Simulation summary

Formula	Space group	Case	Functional	Remark	Result
parallel-stacked MgBr2 on top of HfSe2 with AbC CaB stacking	-	atomic planes listed from the bottom, A/B/C for anions, layers strained to share one in-plane unit cell	optB86b-vdW	not checked against measurements	electrostatic potential step (vacuum above minus below) 112.1 mV
wurtzite GaN	P63mc	Mn on Ga's site next to S on N's site, net spin 3 μB at charge +2 and 4 μB at charge +1	HISS	the pair isn't bound at some charges; such values missed their lab check	emission width at 0 K (electron capture at charge +2) 0.44 eV
rutile tin(IV) oxide	No. 136	Ru dopant on a Sn site (Ru_Sn), charge 0, spin 1, about D2h symmetry, nucleus: Sn with 6 O at 2.06 to 2.07 Å, 3.19 Å from the atom with the most spin, mean of 2 alike	HSE06	-	net spin on the atom (in its Voronoi cell) -0.002 electrons; net s spin on the atom (in its PAW sphere) -0.003 electrons; net p spin on the atom (in its PAW sphere) -0.001 electrons; net d spin on the atom (in its PAW sphere) -0.001 electrons
otherwise clean silicon(001)-2×1 with one carbon atom in the nearest like top site not bonded to the site	-	reaction SiH3* → SiH2* + H* (decomposition of an adsorbed fragment; the group's H moves to a surface Si atom that is three or more bonds from its site) at the two atoms of one dimer (Si-SiH3 and Si-H), 2.36 nm² surface cell	r2SCAN+rVV10	a bare dimer is flat rather than buckled in some state	zero-point correction to the reaction energy -0.04 eV
Ge-Si bond oxidation of the SiGe model cluster GeH(SiH3)2-SiH3 by aqueous peroxyacetic acid/HF	-	3 additional explicit water molecules, 1 M preassociated etchant, single-step oxidation	ωB97M-V/SMD//B3LYP-D4	this method missed its lab check; ωB97M-V's barriers for Ge and SiGe are far above those from measured etch rates	gas-phase electronic part of the Gibbs energy barrier at 25 °C 75.4 kJ/mol; continuum solvation part of the Gibbs energy barrier at 25 °C -12.9 kJ/mol; zero-point part of the Gibbs energy barrier at 25 °C 0.8 kJ/mol; thermal enthalpy part of the Gibbs energy barrier at 25 °C -0.8 kJ/mol; entropic (-TΔS) part of the Gibbs energy barrier at 25 °C 55.9 kJ/mol
amorphous phase of GeO2	-	reaction Ge-O + CH3OH → Ge-OCH3 + H-O of one molecule with one Ge-O bond, one representative site, d(Ge–O) = 1.76 Å, ∠Ge–O–Ge = 126°, attacked Ge bound to 4 O, leaving O to 2 Ge	PBE0-D3(BJ) on r2SCAN+rVV10 geometries	a learned potential made the glass; the attacked bond doesn't fully break	calculated gap of the cell at Γ (at the transition state) 4.97 eV; calculated gap of the cell at Γ (in the product) 4.22 eV
bare bixbyite In2O3(111)	-	Hf atom (bonded to 4 Cl, and to O of the surface) of intact adsorbed HfCl4, coverage 0.56 per nm²	r2SCAN ΔSCF on r2SCAN+rVV10 geometries	its lab check passed, but had no case like this; partly dissociated, with a bond stretched by over 18%; its calibration, in a metal, may not carry over; at best metastable, as a reacted form is lower; less sure for a transition metal in a compound	core-level Hf 4f7/2 binding energy (from the vacuum level of the adsorbate-free surface, calibrated to one measured line) 21.99 eV
cleavage of hydrogen from surface-bound CH3CC, with CH2CC and H both staying adsorbed, on NiAl(100) terminated by aluminum	-	-	harmonic transition-state theory on r2SCAN+rVV10//rev-vdW-DF2	the same calculation in rev-vdW-DF2 missed its lab check on barriers	log10 of the forward rate constant in s⁻¹ (200 °C) 1.3; log10 of the forward rate constant in s⁻¹ (300 °C) 3.3; log10 of the forward rate constant in s⁻¹ (400 °C) 4.7; log10 of the backward rate constant in s⁻¹ (300 °C, per site at unit coverages) -0.5
zircon (ZrSiO4)	-	vacancy–vacancy defect pair (Va_O–Va_O), charge +1, spin 1/2, about C2v symmetry, nucleus: O with 1 Si at 1.63 Å and 2 Zr at 2.05 to 2.29 Å, 5.52 Å from the atom with the most spin, mean of 2 alike	HSE06	-	principal ¹⁷O hyperfine value (smallest in size) -5.44 MHz; principal ¹⁷O hyperfine value (middle in size) -5.56 MHz; principal ¹⁷O hyperfine value (largest in size) -6.95 MHz; core-polarization part of the isotropic ¹⁷O hyperfine coupling 0.15 MHz
BN	F-43m	interstitial As, charge +3	HSE06 (partly with r2SCAN force constants) + T-matrix	not checked against measurements; the defect's scattering is probably a little low; a charged defect's resonance can depend on the cell's size	lowest resonant phonon-scattering frequency (sharp or broad, from the scattering phase shifts) 8.1 THz
H2O, assisted by NH3, cleaving the Si-Si bond of SiF2-Si in water on an edge of a ten-atom silicon cluster capped with H modelling a (100) surface	-	1 M etchant, 3 more waters treated explicitly, associative channel	ωB97M-V/C-PCM//B3LYP-D4	this method missed its lab check; the change with temperature is unreliable	log10 of the Eyring rate per bond in s⁻¹ (80 °C, 1 mol/L of etchant) 6.2
amorphous mixed oxide of indium, gallium and zinc in the atomic proportions 3:1:1	-	O atom (bonded to 1 In, 1 Ga and 1 Zn; 3.37 Å from the defect) at interstitial H (charge -1; as a hydroxyl; nearest metals Zn at 2.3 Å, In at 2.4 Å, In at 2.5 Å, In at 3.0 Å and In at 3.2 Å)	LAK on r2SCAN geometries	such values missed their lab check; a learned potential made the glass; it may ionize in a larger cell; metals trap two of the electrons, and in HSE06 such forms are almost never as stable as charge +1	quadrupole coupling C_Q of ¹⁷O 5.38 MHz